DFT-PBE run on Ag3CuNi2Sn2 [No. 115], +1.6% uniaxial strain along [100], other dimensions held finished: density of states within about 0.2 eV of the Fermi energy = 0.461 states/eV per atom, total energy per atom referenced to zero strain = 2.057 meV atom⁻¹, σ_uniaxial (tensile > 0) = 2.362 GPa
DFT-PBE run on FeRh2Pd [No. 99] finished: density of states within about 0.2 eV of the Fermi energy = 1.412 states/eV per atom, mean carrier speed at the Fermi energy = 2.736 10⁵ m/s, spin polarization near the Fermi level = -6.36 %, highest spin moment of any atom = 2.968 μ_B, free-carrier plasma energy averaged over all directions = 5.338 eV, free-carrier plasma energy in the ab plane = 5.944 eV